Calculated properties

DFT-r2SCAN predicts that the v(O) (q = 0) defect in Ca2BiO2(AsO4) (Cmc21) (O-rich conditions) has a defect formation energy of 3.00 eV.
DFT-r2SCAN gives a neutral O vacancy in HgAs2O6 (P-31m) (O-rich) a defect formation energy of 3.50 eV.
DFT-r2SCAN predicts that a neutral Sc vacancy in Sc4MgRh (F-43m) (Sc-rich) has a defect formation energy of 1.80 eV.
DFT-r2SCAN predicts that the v(O) (q = 0) defect in aluminum iridium oxide AlIr2O6 (P42/mnm) (O-rich conditions) has a defect formation energy of 3.74 eV.
DFT-r2SCAN predicts that the v(Ni) (q = 0) defect in L12 trinickel silicide (Ni-rich conditions) has a defect formation energy of 1.55 eV.
DFT-r2SCAN predicts that the v(Fe) (q = 0) defect in iron iridium silicide Fe2IrSi (F-43m) (Fe-rich conditions) has a defect formation energy of 0.35 eV.
r2SCAN+rVV10 gives the v(Te) (q = 0) defect in lithium indium telluride LiIn5Te8 (P-42m) (Te-rich conditions) a defect formation energy of 1.55 eV.
r2SCAN+U gives the v(O) (q = 0) defect in Li2CoTi4O4(PO4)4 (P1) (O-rich conditions) a defect formation energy of 4.80 eV.
r2SCAN+rVV10 predicts that the v(Zn) (q = 0) defect in magnesium zinc arsenide MgZn2As2 (P-3m1) (Zn-rich conditions) has a defect formation energy of 0.94 eV.
r2SCAN+rVV10 predicts that a neutral S vacancy in As2Te2S (P21/c) (S-rich) has a defect formation energy of 1.54 eV.
r2SCAN+rVV10 predicts that the v(Cd) (q = 0) defect in HgCd2Te2S (Cmc21) (Cd-rich conditions) has a defect formation energy of 2.58 eV.
r2SCAN+U predicts that the v(O) (q = 0) defect in Li6Ni9(PO4)8 (P-1) (O-rich conditions) has a defect formation energy of 4.92 eV.